First-principles data

## intergranular diffusion of Re along the Σ5 (210)[001] symmetrical tilt boundary in fcc Rh
GGA-PBEsol results
remark: the same calculation in r2SCAN missed its lab check; not relaxed in its magnetic state
ΔE_seg (reference: most stable solute site in bulk Rh, negative = segregation favored): -0.07 eV